Simulation summary

- Nb: RPBE D(E) averaged from about 0.2 eV below to about 0.2 eV above E<sub>F</sub> 1.574 states/eV per atom, average Fermi velocity 5.417 10⁵ m/s
- NbZrSn<sub>2</sub>O<sub>6</sub> (space group Pmm2, No. 25): optB88-vdW D(E) averaged from about 0.2 eV below to about 0.2 eV above E<sub>F</sub> 0.240 states/eV per atom